First-principles data

TaAs (101)/Fe3Al2Si3 (001) junction by r²SCAN+rVV10 → shortest film–substrate distance 2.24 angstrom, interface dipole Δ 0.13 eV
Mg/InAlAs2 (001) Schottky contact by r²SCAN → interfacial energy -0.20 J/m^2
VB2 (10-11)/hexagonal Si3N4 (10-10) contact by r²SCAN+rVV10 with HSE06 band edges (remark: this method failed a lab check: a barrier's change between two metals on one substrate) → electron injection barrier 3.11 eV, hole injection barrier 2.68 eV
AuBr (001)/CaIn2P2 (10-10) interface by r²SCAN+rVV10 with HSE06 band edges → valence-band edge of AuBr above that of CaIn2P2 -0.92 eV, conduction-band edge of AuBr above that of CaIn2P2 0.44 eV